First-principles data

| Formula | Space group | Case | Functional | Nearest-neighbour distance d_NN of In (neighbour: Se), charge +1 [Å] | Displacement of In from the lattice site in charge state +1 [Å] |
|---|---|---|---|---|---|
| MgSe8Zn7 | F-43m | substitutional indium impurity at the magnesium site (In(Mg)), ordered phase of the alloy | r²SCAN | 2.56 | 0.02 |